First-principles data

Q: What does r2SCAN + a Boltzmann size-effect model give for AlB2-type MgB2 (space group P6/mmm, no. 191) (grain-boundary-free, perfectly rough surfaces (p = 0), orientationally averaged) (remark: not checked against measurements; its bulk resistivity comes from a calculation that missed its lab check)?
A: The thin-film resistivity at 295 K (5 nm thick) is 15.3 μΩ cm, the thin-film resistivity at 295 K (10 nm thick) is 11.1 μΩ cm, the thin-film resistivity at 295 K (20 nm thick) is 8.72 μΩ cm and the thin-film resistivity at 295 K (50 nm thick) is 7.19 μΩ cm.

Task: estimate the r2SCAN + a Boltzmann size-effect model result for Ga3Ni2 (space group P-3m1, no. 164) (J ∥ [-12-10] on (10-11), single crystal, Fuchs-Sondheimer-type diffuse surfaces with p = 0) (remark: not checked against measurements; its bulk resistivity comes from a calculation that missed its lab check).
Answer: thin-film resistivity at 295 K (5 nm thick) 17.5 μΩ cm, thin-film resistivity at 295 K (10 nm thick) 12.1 μΩ cm and thin-film resistivity at 295 K (20 nm thick) 9.11 μΩ cm

Task: estimate the r2SCAN + a Boltzmann size-effect model result for ScNiAl2 (space group Cmcm, no. 63) ((111)-oriented single crystal, current in the (111) plane at 90° to [1-10], completely diffuse boundary scattering at the surfaces) (remark: not checked against measurements; its bulk resistivity comes from a calculation that missed its lab check).
Answer: thin-film resistivity at 295 K (5 nm thick) 48.4 μΩ cm, thin-film resistivity at 295 K (10 nm thick) 35.5 μΩ cm and thin-film resistivity at 295 K (20 nm thick) 28.5 μΩ cm

Q: What does r2SCAN + a Boltzmann size-effect model give for Ni2B (space group I4/mcm, no. 140) ((101)-oriented single crystal, current in the (101) plane at 90° to [11-1], completely diffuse boundary scattering at the surfaces) (remark: not checked against measurements; its bulk resistivity comes from a calculation that missed its lab check)?
A: The thin-film resistivity at 295 K (5 nm thick) is 16.8 μΩ cm, the thin-film resistivity at 295 K (10 nm thick) is 13.0 μΩ cm and the thin-film resistivity at 295 K (20 nm thick) is 11.0 μΩ cm.

Task: estimate the r2SCAN + SOC + a Boltzmann size-effect model result for Nb3Be2 (space group P4/mbm) (averaged over orientations, single crystal with fully diffuse surfaces) (remark: not checked against measurements; its bulk resistivity comes from a calculation that missed its lab check).
Answer: thin-film resistivity at 295 K (5 nm thick) 52.6 μΩ cm, thin-film resistivity at 295 K (10 nm thick) 47.6 μΩ cm, thin-film resistivity at 295 K (20 nm thick) 45.2 μΩ cm and thin-film resistivity at 295 K (50 nm thick) 43.9 μΩ cm

Q: What does r2SCAN + a Boltzmann size-effect model give for ScGe2 (space group Cmcm, no. 63) ((100)-oriented single crystal, current in the (100) plane at 90° to [001], completely diffuse boundary scattering at the surfaces) (remark: not checked against measurements; its bulk resistivity comes from a calculation that missed its lab check)?
A: The thin-film resistivity at 295 K (5 nm thick) is 51.3 μΩ cm, the thin-film resistivity at 295 K (10 nm thick) is 41.1 μΩ cm and the thin-film resistivity at 295 K (20 nm thick) is 35.9 μΩ cm.

Task: estimate the r2SCAN + a Boltzmann size-effect model result for theta-Ga2Cu (space group P4/mmm, no. 123) (grain-boundary-free, perfectly rough surfaces (p = 0), orientationally averaged) (remark: not checked against measurements; its bulk resistivity comes from a calculation that missed its lab check).
Answer: thin-film resistivity at 295 K (5 nm thick) 17.3 μΩ cm, thin-film resistivity at 295 K (10 nm thick) 12.5 μΩ cm, thin-film resistivity at 295 K (20 nm thick) 9.91 μΩ cm and thin-film resistivity at 295 K (50 nm thick) 8.32 μΩ cm

Q: What does r2SCAN + a Boltzmann size-effect model give for Mo3Al8 (space group C2/m, no. 12) (J ∥ [100] on (010), single crystal, Fuchs-Sondheimer-type diffuse surfaces with p = 0) (remark: not checked against measurements; its bulk resistivity comes from a calculation that missed its lab check; it has a gap in HSE06, so may be no metal)?
A: The thin-film resistivity at 295 K (5 nm thick) is 490 μΩ cm, the thin-film resistivity at 295 K (10 nm thick) is 358 μΩ cm and the thin-film resistivity at 295 K (20 nm thick) is 278 μΩ cm.

Task: estimate the r2SCAN + a Boltzmann size-effect model result for LuPdIn (space group P-62m) ((10-10) top surface, current in that plane and perpendicular to [0001], single crystal with fully diffuse surfaces) (remark: not checked against measurements; its bulk resistivity comes from a calculation that missed its lab check; the phonons aren't converged).
Answer: thin-film resistivity at 295 K (5 nm thick) 80.4 μΩ cm, thin-film resistivity at 295 K (10 nm thick) 68.8 μΩ cm and thin-film resistivity at 295 K (20 nm thick) 62.3 μΩ cm

Task: estimate the r2SCAN + a Boltzmann size-effect model result for CsCl-type PdSc (J ∥ [100] on (001), single crystal, Fuchs-Sondheimer-type diffuse surfaces with p = 0) (remark: not checked against measurements; its bulk resistivity comes from a calculation that missed its lab check).
Answer: thin-film resistivity at 295 K (5 nm thick) 14.6 μΩ cm, thin-film resistivity at 295 K (10 nm thick) 12.6 μΩ cm and thin-film resistivity at 295 K (20 nm thick) 11.4 μΩ cm

Q: What does r2SCAN + a Boltzmann size-effect model give for Cu3Au-type Ir3Hf (J ∥ [10-1] on (111), single crystal, Fuchs-Sondheimer-type diffuse surfaces with p = 0) (remark: not checked against measurements; its bulk resistivity comes from a calculation that missed its lab check)?
A: The thin-film resistivity at 295 K (5 nm thick) is 19.1 μΩ cm, the thin-film resistivity at 295 K (10 nm thick) is 15.0 μΩ cm and the thin-film resistivity at 295 K (20 nm thick) is 12.7 μΩ cm.

Q: What does r2SCAN + a Boltzmann size-effect model give for C40 TaSi2 (space group P6222) ((11-20) top surface, current along [0001], single crystal with fully diffuse surfaces) (remark: not checked against measurements; its bulk resistivity comes from a calculation that missed its lab check)?
A: The thin-film resistivity at 295 K (5 nm thick) is 30.7 μΩ cm, the thin-film resistivity at 295 K (10 nm thick) is 25.4 μΩ cm and the thin-film resistivity at 295 K (20 nm thick) is 22.9 μΩ cm.

Task: estimate the r2SCAN + a Boltzmann size-effect model result for Au5Sr (space group P6/mmm, no. 191) (J ∥ [11-20] on (0001), single crystal, Fuchs-Sondheimer-type diffuse surfaces with p = 0) (remark: not checked against measurements; its bulk resistivity comes from a calculation that missed its lab check).
Answer: thin-film resistivity at 295 K (5 nm thick) 39.3 μΩ cm, thin-film resistivity at 295 K (10 nm thick) 31.9 μΩ cm and thin-film resistivity at 295 K (20 nm thick) 27.5 μΩ cm

Task: estimate the r2SCAN + a Boltzmann size-effect model result for AuIn2 (space group Fm-3m) ((110) top surface, current in that plane and perpendicular to [1-10], single crystal with fully diffuse surfaces) (remark: not checked against measurements; its bulk resistivity comes from a calculation that missed its lab check).
Answer: thin-film resistivity at 295 K (5 nm thick) 16.3 μΩ cm, thin-film resistivity at 295 K (10 nm thick) 12.3 μΩ cm and thin-film resistivity at 295 K (20 nm thick) 10.1 μΩ cm

Q: What does r2SCAN + a Boltzmann size-effect model give for nickeline (NiAs) (space group P63/mmc) ((10-11) top surface, current along [-12-10], single crystal with fully diffuse surfaces) (remark: not checked against measurements; its bulk resistivity comes from a calculation that missed its lab check; the lattice has imaginary phonons at 295 K in one or more functionals)?
A: The thin-film resistivity at 295 K (5 nm thick) is 24.5 μΩ cm, the thin-film resistivity at 295 K (10 nm thick) is 19.7 μΩ cm and the thin-film resistivity at 295 K (20 nm thick) is 17.3 μΩ cm.

Task: estimate the r2SCAN + a Boltzmann size-effect model result for IrLi (space group P-6m2, no. 187) ((10-11)-oriented single crystal, current in the (10-11) plane at 90° to [-12-10], completely diffuse boundary scattering at the surfaces) (remark: not checked against measurements; its bulk resistivity comes from a calculation that missed its lab check).
Answer: thin-film resistivity at 295 K (5 nm thick) 2070 μΩ cm, thin-film resistivity at 295 K (10 nm thick) 1540 μΩ cm and thin-film resistivity at 295 K (20 nm thick) 1240 μΩ cm

Q: What does r2SCAN + a Boltzmann size-effect model give for B19 AuCd (space group Pmma) ((001) top surface, current along [010], single crystal with fully diffuse surfaces) (remark: not checked against measurements; its bulk resistivity comes from a calculation that missed its lab check)?
A: The thin-film resistivity at 295 K (5 nm thick) is 14.7 μΩ cm, the thin-film resistivity at 295 K (10 nm thick) is 11.9 μΩ cm and the thin-film resistivity at 295 K (20 nm thick) is 10.1 μΩ cm.

Q: What does r2SCAN + a Boltzmann size-effect model give for MgAg2In (space group Fm-3m) ((111) top surface, current in that plane and perpendicular to [10-1], single crystal with fully diffuse surfaces) (remark: not checked against measurements; its bulk resistivity comes from a calculation that missed its lab check; the lattice has imaginary phonons at 295 K in one or more functionals)?
A: The thin-film resistivity at 295 K (5 nm thick) is 19.1 μΩ cm, the thin-film resistivity at 295 K (10 nm thick) is 12.8 μΩ cm and the thin-film resistivity at 295 K (20 nm thick) is 9.32 μΩ cm.

Task: estimate the r2SCAN + a Boltzmann size-effect model result for TiAl3-type Ga3Hf ((101)-oriented single crystal, current in the (101) plane at 90° to [010], completely diffuse boundary scattering at the surfaces) (remark: not checked against measurements; its bulk resistivity comes from a calculation that missed its lab check).
Answer: thin-film resistivity at 295 K (5 nm thick) 28.0 μΩ cm, thin-film resistivity at 295 K (10 nm thick) 20.2 μΩ cm and thin-film resistivity at 295 K (20 nm thick) 16.0 μΩ cm

Q: What does r2SCAN + a Boltzmann size-effect model give for β-ZrSi ((001)-oriented single crystal, current in the (001) plane at 90° to [100], completely diffuse boundary scattering at the surfaces) (remark: not checked against measurements; its bulk resistivity comes from a calculation that missed its lab check)?
A: The thin-film resistivity at 295 K (5 nm thick) is 31.1 μΩ cm, the thin-film resistivity at 295 K (10 nm thick) is 23.0 μΩ cm and the thin-film resistivity at 295 K (20 nm thick) is 18.5 μΩ cm.

Q: What does r2SCAN + a Boltzmann size-effect model give for A15 Mo3Si (J ∥ [10-1] on (111), single crystal, Fuchs-Sondheimer-type diffuse surfaces with p = 0) (remark: not checked against measurements; its bulk resistivity comes from a calculation that missed its lab check)?
A: The thin-film resistivity at 295 K (5 nm thick) is 21.3 μΩ cm, the thin-film resistivity at 295 K (10 nm thick) is 17.2 μΩ cm and the thin-film resistivity at 295 K (20 nm thick) is 15.0 μΩ cm.

Task: estimate the r2SCAN + a Boltzmann size-effect model result for PdLa (space group Cmcm, no. 63) ((001)-oriented single crystal, current in the (001) plane at 90° to [100], completely diffuse boundary scattering at the surfaces) (remark: not checked against measurements; its bulk resistivity comes from a calculation that missed its lab check).
Answer: thin-film resistivity at 295 K (5 nm thick) 54.0 μΩ cm, thin-film resistivity at 295 K (10 nm thick) 41.8 μΩ cm and thin-film resistivity at 295 K (20 nm thick) 35.7 μΩ cm

Task: estimate the PBEsol + a Boltzmann size-effect model result for LuSi (space group Cmcm, no. 63) (grain-boundary-free, perfectly rough surfaces (p = 0), orientationally averaged) (remark: not checked against measurements; its bulk resistivity comes from a calculation that missed its lab check).
Answer: thin-film resistivity at 295 K (5 nm thick) 59.0 μΩ cm, thin-film resistivity at 295 K (10 nm thick) 44.5 μΩ cm, thin-film resistivity at 295 K (20 nm thick) 36.8 μΩ cm and thin-film resistivity at 295 K (50 nm thick) 32.4 μΩ cm

Task: estimate the r2SCAN + a Boltzmann size-effect model result for C49 ZrSi2 ((011)-oriented single crystal, current in the (011) plane at 90° to [100], completely diffuse boundary scattering at the surfaces) (remark: not checked against measurements; its bulk resistivity comes from a calculation that missed its lab check).
Answer: thin-film resistivity at 295 K (5 nm thick) 76.0 μΩ cm, thin-film resistivity at 295 K (10 nm thick) 55.3 μΩ cm and thin-film resistivity at 295 K (20 nm thick) 43.9 μΩ cm

Task: estimate the r2SCAN + a Boltzmann size-effect model result for Pd2B (space group Pnnm) ((001) top surface, current in that plane and perpendicular to [100], single crystal with fully diffuse surfaces) (remark: not checked against measurements; its bulk resistivity comes from a calculation that missed its lab check).
Answer: thin-film resistivity at 295 K (5 nm thick) 13.9 μΩ cm, thin-film resistivity at 295 K (10 nm thick) 10.9 μΩ cm and thin-film resistivity at 295 K (20 nm thick) 9.36 μΩ cm

Task: estimate the r2SCAN + a Boltzmann size-effect model result for Ag2CaGe2 (space group I4/mmm, no. 139) (J ∥ [010] on (100), single crystal, Fuchs-Sondheimer-type diffuse surfaces with p = 0) (remark: not checked against measurements; its bulk resistivity comes from a calculation that missed its lab check).
Answer: thin-film resistivity at 295 K (5 nm thick) 27.0 μΩ cm, thin-film resistivity at 295 K (10 nm thick) 20.7 μΩ cm and thin-film resistivity at 295 K (20 nm thick) 17.2 μΩ cm

Task: estimate the r2SCAN + a Boltzmann size-effect model result for β-WB (space group Cmcm) ((111) top surface, current in that plane and perpendicular to [10-1], single crystal with fully diffuse surfaces) (remark: not checked against measurements; its bulk resistivity comes from a calculation that missed its lab check).
Answer: thin-film resistivity at 295 K (5 nm thick) 19.5 μΩ cm, thin-film resistivity at 295 K (10 nm thick) 16.0 μΩ cm and thin-film resistivity at 295 K (20 nm thick) 14.1 μΩ cm

Q: What does r2SCAN + a Boltzmann size-effect model give for V2GaC (space group P63/mmc) ((0001) top surface, current along [11-20], single crystal with fully diffuse surfaces) (remark: not checked against measurements; its bulk resistivity comes from a calculation that missed its lab check)?
A: The thin-film resistivity at 295 K (5 nm thick) is 22.8 μΩ cm, the thin-film resistivity at 295 K (10 nm thick) is 20.1 μΩ cm and the thin-film resistivity at 295 K (20 nm thick) is 18.7 μΩ cm.

Q: What does r2SCAN + SOC + a Boltzmann size-effect model give for PdY (space group Cmcm, no. 63) (grain-boundary-free, perfectly rough surfaces (p = 0), orientationally averaged) (remark: not checked against measurements; its bulk resistivity comes from a calculation that missed its lab check)?
A: The thin-film resistivity at 295 K (5 nm thick) is 33.4 μΩ cm, the thin-film resistivity at 295 K (10 nm thick) is 25.6 μΩ cm, the thin-film resistivity at 295 K (20 nm thick) is 21.6 μΩ cm and the thin-film resistivity at 295 K (50 nm thick) is 19.2 μΩ cm.

Q: What does r2SCAN + a Boltzmann size-effect model give for fcc Ir ((111)-oriented single crystal, current in the (111) plane at 90° to [10-1], completely diffuse boundary scattering at the surfaces)?
A: The thin-film resistivity at 295 K (5 nm thick) is 7.08 μΩ cm, the thin-film resistivity at 295 K (10 nm thick) is 5.97 μΩ cm and the thin-film resistivity at 295 K (20 nm thick) is 5.32 μΩ cm.

Q: What does r2SCAN + a Boltzmann size-effect model give for B27 TiSi (grain-boundary-free, perfectly rough surfaces (p = 0), orientationally averaged) (remark: not checked against measurements; its bulk resistivity comes from a calculation that missed its lab check)?
A: The thin-film resistivity at 295 K (5 nm thick) is 48.7 μΩ cm, the thin-film resistivity at 295 K (10 nm thick) is 35.3 μΩ cm, the thin-film resistivity at 295 K (20 nm thick) is 27.9 μΩ cm and the thin-film resistivity at 295 K (50 nm thick) is 23.2 μΩ cm.

Task: estimate the r2SCAN + a Boltzmann size-effect model result for AuCd-type IrMo (J ∥ [010] on (001), single crystal, Fuchs-Sondheimer-type diffuse surfaces with p = 0) (remark: not checked against measurements; its bulk resistivity comes from a calculation that missed its lab check; the phonons aren't converged).
Answer: thin-film resistivity at 295 K (5 nm thick) 16.4 μΩ cm, thin-film resistivity at 295 K (10 nm thick) 14.2 μΩ cm and thin-film resistivity at 295 K (20 nm thick) 12.8 μΩ cm